Calculated properties

HISS + transition-state theory with a kT/h prefactor gives a regular Ge-Ge bond near the interface of GeO2 on Ge(001) (1.1 Å into the Ge from interface 1, total charge 0, reaction: Ge-Ge + H2 → Ge-H + H-Ge) (remark: one path at one site in one model; not checked against measurements) a log10(k_reverse [s⁻¹]) at 125 °C, incl. ZPE of -8.9 and a log10(k_reverse [s⁻¹]) at 400 °C, incl. ZPE of 0.3.

HSE06 + transition-state theory with a kT/h prefactor predicts that a Si dangling bond (backed by three Si, a model of the Pb1 centre) near the interface of Si4O5N2 on (001)-oriented Si (1.0 Å into the Si from interface 2, total charge 0, reaction: Si-H → bare Si + H in a nearby bond) (remark: one path at one site in one model; the products have a lower arrangement; this method missed its lab check) has a log10(k_reverse [s⁻¹]) at 125 °C, incl. ZPE of 9.3 and a log10(k_reverse [s⁻¹]) at 400 °C, incl. ZPE of 11.0.